Within revPBE, Heusler MnNi2Sn (space group No. 225) is found to have a magnetic moment of 1.02 μB/atom. As measured, it has a saturation moment per atom of 1.01 μB (L21).
monoclinic Al3InO6 (space group No. 8) was studied in DFT (PBEsol), where its volume equals 10.6 Å³/atom.
monoclinic magnesium dicarbide (space group No. 15) was studied in hybrid DFT (HSE06), where its calculated band gap equals 4.01 eV.
hexagonal tungsten monocarbide (space group No. 187) (-0.5% isotropic strain within the (0001) plane) was studied in DFT (PBE), where its lattice constant a equals 2.910 Å, its lattice constant c equals 2.855 Å, its density equals 15.54 g/cm³, its mean distance to the nearest neighbour equals 2.204 Å, its shortest distance from W to its first shell of neighbours equals 2.204 Å and its longest distance from W to its first shell of neighbours equals 2.204 Å. As measured, unstrained WC (P-6m2) has a density of 15630 kg/m³ (298 K). As measured, unstrained WC (hP2, P-6m2) has a = 2.91 Å.